compound; space group; case; method; remark; result
Na2ThF6; P321; neutral F vacancy (12-fold site), 27-atom cell; TASK; -; "total magnetization of the cell 1 μB; largest single-site spin moment (m_max) 0.216 μB"
triclinic Fe2Ir5Rh5; No. 2; neutral Ir vacancy (next to 3 Fe, 3 Ir and 6 Rh), 36-atom cell; DFT-PBEsol; not the ground state; "DOS within ~0.4 eV of EF 1.148 states/eV per atom; spin polarization around the Fermi energy 3.94 %; total magnetization of the cell 14.6 μB; largest single-site spin moment (m_max) 2.652 μB"
tetragonal MoPd8 (1 1 0) surface; No. 139; 11.6 Å film; DFT-PBEsol; -; DOS within ~0.2 eV of EF 0.944 states/eV per atom
hexagonal B4CaSc; No. 191; -; r2SCAN+rVV10; -; DOS within ~0.4 eV of EF 0.217 states/eV per atom
tetragonal CuF6PdTl2; No. 139; neutral native F interstitial, 30-atom cell, from the pure elements; DFT-PBEsol; -; formation energy -0.17 eV
tetragonal AsMnO8Y2; No. 119; neutral O vacancy (next to 1 Mn), 36-atom cell; r2SCAN-L; -; "total magnetization of the cell 8 μB; largest single-site spin moment (m_max) 3.318 μB"
tetragonal AlGaPt2Sr; No. 119; -; DFT-PBEsol; -; DOS within ~0.4 eV of EF 0.459 states/eV per atom
monoclinic Pb3SeTe2 (0 1 0) surface; No. 15; 20.2 Å film; r2SCAN+rVV10; -; VBM depth below vacuum 4.81 eV
triclinic Al4In2N3P3; No. 1; Sn atom occupying an In lattice site (site 1 of 2), 1 in 4; DFT-PBEsol; -; substitutional energy 0.40 eV
monoclinic Ba3Ge4Pd2 (1 1 0) surface; No. 12; 15.9 Å film; DFT-HSE06; doubtful: it includes the strain energy of another functional's geometry; specific surface energy 0.70 J/m²
CaY5Ru4; P4/mmm; (101) surface, 10.0 Å film; DFT-PBEsol; -; DOS within ~0.2 eV of EF 0.947 states/eV per atom
WCl3Br; C2/m; -; CAM-B3LYP; doubtful; theoretical width of the largest electronic gap close to EF 3.986 eV